Compound, System, Theory, Remark, Quadrupole coupling C_Q of ¹¹⁵In [MHz], Field-gradient asymmetry η
amorphous indium gallium oxide with an atomic In:Ga ratio of 3:1, "In atom (bonded to 6 O; 3.91 Å from the defect) at interstitial H (charge -1; as H on metal; nearest metals In at 1.8 Å, In at 1.9 Å, Ga at 2.8 Å, In at 3.1 Å and In at 3.4 Å)", r2SCAN, "such values missed their lab check, which had only other elements; a learned potential made the glass; usually not the lowest form at this charge", 208, 0.85
amorphous indium gallium oxide with an atomic In:Ga ratio of 2:1, "In atom (bonded to 5 O; to 6 O without the defect; 3.92 Å from the defect) at an O vacancy (charge 0; the missing O was bonded to 2 In and 2 Ga; nearest metals In at 1.8 Å, Ga at 1.8 Å, In at 2.1 Å, Ga at 2.3 Å and Ga at 3.7 Å)", r2SCAN, "such values missed their lab check, which had only other elements; a learned potential made the glass", 371, 0.45